Calculations on Ta2AuAl3 (space group P63/mmc) (temperature: 300) with r2SCAN yield a share of the heat-carrying phonons' scattering that is by four-phonon collisions at 300 K by the Boltzmann equation in r2SCAN of 6.0 % and a free path beyond which half of the heat is carried at 300 K by the Boltzmann equation in r2SCAN of 77.9 nm.